DFT results

InGaZnO₄ in the amorphous phase, Zn atom (neighbours O at 1.95, 1.96 and 2.00 Å; H at 1.63 Å; nearest metal Ga at 2.95 Å; 1.63 Å from the defect) at an O vacancy holding two H (charge 0; as two H on metals; the missing O was bonded to 2 Ga and 1 Zn; nearest metals Ga at 1.9 Å, Zn at 2.1 Å, Ga at 2.5 Å, Ga at 3.1 Å and Zn at 3.4 Å)
functional: DFT (r2SCAN)
remark: not checked against measurements; a learned potential made the glass; with the core hole its sign may differ
initial-state Zn 1s core-level binding energy shift relative to the Zn average in the defect-free film: 0.36 eV
Zn 1s binding energy shift in the initial-state approximation, relative to the same atom without the defect: -0.43 eV